Calculated properties

| crystal | symmetry | case | theory | remark | result |
|---|---|---|---|---|---|
| 4H-SiC(0001) with a monolayer of H (one on each outermost Si atom) | - | etch step (*C)2SiH2 + H(g) → (*C)SiH2• + *CH (H• breaking the Si-C back bond, from the C side; once the site has reacted with 1 H2), lateral cell size: 0.98 nm² | r2SCAN+rVV10 | not checked against measurements; on the hexagonally stacked one of this polytype's two terraces; other bonds change too | reaction energy (from the separated reactants to the product) -0.49 eV |
| aqueous conversion of [As(C2O4)(OH)2]⁻ (seesaw, singlet, ligand bound by 2 carboxyl O) to [As(C2O4)(OH)2]⁻ (trigonal pyramidal, singlet, ligand bound by 1 carboxyl O) | - | ligand, in any protonation state: oxalate | ωB97M-V/SMD//B3LYP-D4 with 12 explicit outer waters and a learned potential's vibrations | not checked against measurements; unsure by about 10 kJ/mol | standard Gibbs energy change at 25 °C 6.0 kJ/mol |
| decomposition of surface-bound CH3CH2I to surface-bound C2H5 and I on Mo(110) already carrying 5.3 I adatoms per nm² | - | periodic surface cell of 1.12 square nanometres | optB88-vdW//rev-vdW-DF2 | the same calculation in rev-vdW-DF2 missed its lab check on clean surfaces' barriers; the layer rearranges into a higher form than its reference, and a lower one may exist | reverse activation barrier from the separately adsorbed products 1.47 eV |
| the reaction Cu(dmap)2* → Cu(CH3N(CH3)CH2C(CH3)O)(dmap)* + H* on Al-terminated θ-CuAl2(001) precovered with 5.5 C2H5 per nm² | - | 1.83 nm² cell, dmap: 1-dimethylamino-2-propoxide | rev-vdW-DF2 | this method missed its lab check on clean surfaces' barriers; the surface itself rearranges; the layer rearranges into a higher form than its reference, and a lower one may exist; an adsorbed state may be short-lived; it may split as it lands | activation barrier from the adsorbed reactant 2.14 eV |
| amorphous In-Ga oxide (In:Ga = 1:2) | - | H on metal at an O vacancy holding two H (charge +2) | HSE06 on r2SCAN geometries | such values missed their lab check, which had only other elements; a learned potential made the glass; some sites aren't minima in HSE06; some sites include a lasting rearrangement of the glass | size of the quadrupole coupling C_Q of ²H (mean over 8 sites) 0.069 MHz; size of the quadrupole coupling C_Q of ²H (lowest of 8 sites) 0.040 MHz; size of the quadrupole coupling C_Q of ²H (highest of 8 sites) 0.094 MHz; scatter (1σ) of the size of the quadrupole coupling C_Q of ²H (over 8 sites) 0.017 MHz; size of the quadrupole coupling C_Q of ²H (mean over the 3 sites where it's bonded to 1 Ga) 0.077 MHz; size of the quadrupole coupling C_Q of ²H (mean over the 3 sites where it's bonded to 2 Ga) 0.066 MHz |
| interstitial H in amorphous Ga2O3 | - | 180-atom sample no. 8 | r2SCAN + transition-state theory | a learned potential made the glass; the activation energy is too high, to judge by measurements | log10 of the defect's diffusivity in cm²/s (charge +1, at 100 °C) -18.3; log10 of the defect's diffusivity in cm²/s (charge +1, at 200 °C) -14.7; log10 of the defect's diffusivity in cm²/s (charge +1, at 300 °C) -12.4; log10 of the defect's diffusivity in cm²/s (charge +1, at 400 °C) -10.8 |
| HfSiO4 with an amorphous structure | - | reaction Si-O + HCl → Si-Cl + H-O of one molecule with one Si-O bond, for cleavage of an individual 1.61 Å Si–O bond chosen for a low-lying transition state, target Si bearing 4 O, departing O shared by 1 Si and 1 Hf, bridging angle 109° | rev-vdW-DF2 on r2SCAN+rVV10 geometries | the same calculation in r2SCAN+rVV10 missed its lab check on reaction energies; a learned potential made the glass; other bonds change too; the search is unsure in glasses with a metal; the molecule splits at another bond first; the attacked bond doesn't fully break | reaction energy (from the free gas and the empty glass, negative if favourable) 0.15 eV |
| diamond cubic Si | Fd-3m | In on Si's site next to S on Si's site, charge 0, spin 1/2, about C3v symmetry, nucleus: Si with 4 Si at 2.36 to 2.37 Å, 5.87 Å from the atom with the most spin, mean of 6 alike | hybrid DFT (HSE06) | probably depends on the cell's size | net spin on the atom (in its Voronoi cell) 0.009 electrons; net s spin on the atom (in its PAW sphere) 0.002 electrons; net p spin on the atom (in its PAW sphere) 0.002 electrons |
| reaction of SiH2I2 with SiH2Cl2 to form SiH2ISiHCl2 and HI in the gas phase | - | - | ωB97X-D3(BJ) | - | reaction entropy at 298 K and 1 bar -4.9 J/(mol K); zero-point contribution to the reaction enthalpy -8.4 kJ/mol |
| a 6-atom Fe cluster on α-cristobalite SiO2(101) with 2.4 OSiMe3 and 2.4 OH per nm² | - | lowest heaped or upright form | r2SCAN+rVV10 | may include a change of the surface itself; an atom lies within the surface | shortest Fe-Fe distance within the cluster 2.30 Å; shortest distance to a surface H atom 2.09 Å; net Bader charge on the cluster 0.29 e; net Hirshfeld spin moment on the cluster 19.5 μB; adhesion energy against the free cluster frozen in this shape (positive if bound) 1.34 eV |
| Si52N56H16 model of Si-rich a-SiN:H with 13% hydrogen content | - | reaction Si-N + HBr → Si-Br + H-N of one molecule with one Si-N bond, at one 1.74 Å bond picked for a low transition state and for a low product, with the attacked Si bonded to 2 N and 2 Si, and the leaving N to 1 H and 2 Si at angles of 113° and 138° to the bond, with the molecule beside it, before it reacts | r2SCAN+rVV10 | the glass is a bond-switching model | Bader charge of the attacked Si 1.60 e; Bader charge of the leaving N -1.96 e; Bader charge of the molecule's Br -0.31 e; Bader charge of the transferred H 0.21 e |
| reaction [Pt(C2H3N3)(H2O)3]²⁺ ⇌ [Pt(C2H3N3)(OH)(H2O)2]⁺ + H⁺ in aqueous solution | - | ligand, in any protonation state: 1,2,4-triazole | PBE0-D3(BJ)/SMD//B3LYP-D4 with 12 explicit outer waters | the same calculation in ωB97M-V/SMD missed its lab check; the method's mean absolute error on like measurements is 2.2 log units | pKa at 25 °C 1.6 |